ordered AlP₀.₇₅As₀.₂₅ (space group Cm) (-1.2% uniaxial strain along [010]) was studied in GLLB-SC, where its harmonic mean of the directional hole effective masses equals 0.363 mₑ. Within SCAN, LaScO3 (space group P3m1) (on the lattice of LaLuO3) (remark: doubtful) is found to have a harmonic mean of the directional hole effective masses of 7.551 mₑ. ordered In₁.₅Al₀.₅O₃ (space group R3) was studied in DFT (LDA) (remark: doubtful), where its harmonic mean of the directional hole effective masses equals 2.381 mₑ. GeSi5N8 (space group Pm) (+1% uniaxial strain along [010]) was studied in DFT-PBEsol, where its harmonic mean of the directional hole effective masses equals 1.042 mₑ, its energy difference ΔE with respect to the unstrained lattice equals 1.564 meV atom⁻¹ and its σ_uniaxial (tensile > 0) equals 4.603 GPa. ScAl₅WO₁₂ (scandium aluminum tungsten oxide) (space group P1) was studied in DFT-PBE (remark: doubtful), where its harmonic mean of the directional hole effective masses equals 1.471 mₑ. Within DFT-PBE, Pb₂SnHfO₆ (lead tin hafnium oxide) (space group R3m) (-4.5% uniaxial strain along [11-20]) (remark: doubtful) is found to have a harmonic mean of the directional hole effective masses of 0.959 mₑ. W3MoSe6Te2 (space group Pmm2) (+1.8% shear strain between [010] and [001]) was studied in optB88-vdW, where its harmonic mean of the directional hole effective masses equals 1.001 mₑ. calcium titanium sulfide (space group P4mm) was studied in DFT-PBE (remark: doubtful: the gap is so narrow that the bands may be inverted), where its harmonic mean of the directional hole effective masses equals 0.687 mₑ.